Calculated properties

crystal, symmetry, method, theoretical Eg [eV]
CaCu8As4, I4/m, HSE06, 0.00